| crystal | symmetry | case | functional | remark | result |
|---|---|---|---|---|---|
| Rb2CdCl4 | I4/mmm | electrons | r²SCAN with spin–orbit coupling | - | Seebeck coefficient at 900 K (doping 1e+18 per cm³) -573 μV/K; Seebeck coefficient at 900 K (doping 1e+19 per cm³) -376 μV/K; Seebeck coefficient at 900 K (doping 1e+20 per cm³) -192 μV/K |
| MgSiAsP | I2₁2₁2₁ | positive charge carriers (holes) | HSE06 with spin–orbit coupling | - | Seebeck coefficient at 900 K (doping 1e+18 per cm³) 707 μV/K; Seebeck coefficient at 900 K (doping 1e+19 per cm³) 510 μV/K; Seebeck coefficient at 900 K (doping 1e+20 per cm³) 322 μV/K; Seebeck coefficient at 900 K (doping 1e+21 per cm³) 158 μV/K |
| Li₂O (lithium oxide) | P4₂/mnm | conduction electrons | r²SCAN with spin–orbit coupling | - | Seebeck coefficient at 900 K (doping 1e+18 per cm³) -634 μV/K; Seebeck coefficient at 900 K (doping 1e+19 per cm³) -436 μV/K; Seebeck coefficient at 900 K (doping 1e+20 per cm³) -243 μV/K; Seebeck coefficient at 900 K (doping 1e+21 per cm³) -87 μV/K |
| sodium zinc arsenide (NaZn₄As₃) | R3̄m | conduction electrons | r²SCAN with spin–orbit coupling | The undoped crystal's own electrons and holes change the coefficient by 10 μV/K or more up to 10¹⁹ per cm³ at 600 K and up to 10¹⁹ at 900 K, and the second set's often at heavier doping and lower temperature too. Those values hang on the gap, and on giving electrons and holes the same relaxation time. r2SCAN usually makes a gap too narrow. HSE06 gives these bands a gap of 0.66 eV | Seebeck coefficient at 900 K (doping 1e+18 per cm³) -188 μV/K; Seebeck coefficient at 900 K (doping 1e+19 per cm³) -249 μV/K; Seebeck coefficient at 900 K (doping 1e+20 per cm³) -255 μV/K; Seebeck coefficient at 900 K (doping 1e+21 per cm³) -88 μV/K |